DFT results

Ti (P63/mmc), S trapped at a vacancy, S next to 10 Ti, including the vacancy's formation, S taken from S2 gas | PBEsol on rescaled r²SCAN geometries (remark: not checked against measurements) | solution energy (without zero-point energy): -2.23 eV | solution energy (with zero-point energy from r2SCAN): -2.21 eV